First-principles data

formula; symmetry; functional; remark; result
Ta₂MoCo₂₀B₆; Fm3̄m, No. 225; r²SCAN; -; "largest atomic moment 1.47 μB; magnetisation 0.96 T; size of the spin polarisation at Fermi level 49 %; lead of parallel spins over the best other order 37 meV per magnetic atom"
BeNiAs2O7; P1; r²SCAN+U; the magnetic order is undecided; "largest atomic moment 1.66 μB; magnetisation 0.22 T; lead of parallel spins over the best other order -0.2 meV per magnetic atom"
NaCr₃Te₃; P6₃/m, No. 176; r²SCAN; -; "largest atomic moment 3.45 μB; magnetisation 0.00 T; lead of parallel spins over the best other order -267 meV per magnetic atom"
CrTaO₄; P2/m, No. 10; r²SCAN+U; the magnetic order is undecided; "largest atomic moment 2.47 μB; magnetisation 0.26 T; lead of parallel spins over the best other order -3 meV per magnetic atom"
LuCo2Al3; P6/mmm; r²SCAN; -; "largest atomic moment 1.01 μB; magnetisation 0.00 T; size of the spin polarisation at Fermi level 0.00 %; lead of parallel spins over the best other order -24 meV per magnetic atom"
Ca3YbVO5; Cm; r²SCAN+U; -; "largest atomic moment 2.26 μB; magnetisation 0.00 T; lead of parallel spins over the best other order -11 meV per magnetic atom"
KSbO3-type Bi₃Os₃O₁₁; -; r²SCAN; the magnetic order is undecided; "largest atomic moment 0.47 μB; magnetisation 0.04 T; size of the spin polarisation at Fermi level 27 %; lead of parallel spins over the best other order -9 meV per magnetic atom"
NaBa₃O₂; Pmmn, No. 59; r²SCAN; the magnetic order is undecided; "largest atomic moment 0.01 μB; magnetisation 0.02 T; size of the spin polarisation at Fermi level 13 %"
TaWC₂; P6̄m2, No. 187; r²SCAN; the magnetic order is undecided; "largest atomic moment 0.12 μB; magnetisation 0.11 T; size of the spin polarisation at Fermi level 12 %"
Ag2Zn2Fe(PO4)3; P21; r²SCAN+U; -; "largest atomic moment 3.80 μB; magnetisation 0.00 T; lead of parallel spins over the best other order -1 meV per magnetic atom"
PrFeO4; Cmc21; r²SCAN; 4f moments left out; "largest atomic moment 2.24 μB; magnetisation 0.00 T; lead of parallel spins over the best other order -11 meV per magnetic atom"
VRuB₂; Pmc2₁, No. 26; r²SCAN; the magnetic order is undecided; "largest atomic moment 0.47 μB; magnetisation 0.00 T; size of the spin polarisation at Fermi level 0.00 %; lead of parallel spins over the best other order 0.0 meV per magnetic atom"
NiSnO₃; R3c, No. 161; r²SCAN+U; -; "largest atomic moment 1.68 μB; magnetisation 0.00 T; lead of parallel spins over the best other order -17 meV per magnetic atom"
Ca₃Cr₂O₈; C2/c, No. 15; HSE06; the magnetic order is undecided; "largest atomic moment 0.76 μB; magnetisation 0.00 T; lead of parallel spins over the best other order -0.7 meV per magnetic atom"
VOF; Pnma, No. 62; r²SCAN+U; -; "largest atomic moment 1.52 μB; magnetisation 0.65 T; lead of parallel spins over the best other order 3 meV per magnetic atom"
Fe₃CoSi₄; P2₁, No. 4; r²SCAN; the magnetic order is undecided; "largest atomic moment 0.62 μB; magnetisation 0.14 T; size of the spin polarisation at Fermi level 5 %; lead of parallel spins over the best other order 0.0 meV per magnetic atom"